Calculated properties

DFT-r2SCAN gives La2Au3Zn in Fmmm a density of states at the Fermi level with spin-orbit coupling of 0.65 per eV per atom.
DFT-r2SCAN gives SrPdGa₃ in I4mm, no. 107 a mean Bader charge on strontium atoms of 1.38 e, a mean Bader charge on palladium atoms of -1.02 e and a mean Bader charge on gallium atoms of -0.12 e.
r2SCAN+U+rVV10 gives Co₄(C₂O₄)(PO₄)₂·2H₂O in P2₁/c, no. 14 a b-axis electron effective mass of 5.6 m₀ and a me* (6° from c*) of 33 m₀.
r2SCAN+rVV10 gives Pb₉(ClO₄)₂F₁₆ in R-3, no. 148 a mean Bader charge on lead atoms of 1.61 e, a mean Bader charge on chlorine atoms of 3.30 e, a mean Bader charge on oxygen atoms of -1.05 e and a mean Bader charge on fluorine atoms of -0.79 e.